1. Al2CaTe4 (P4/nbm): DFT (PBEsol) (remark: doubtful) static dielectric constant 13.9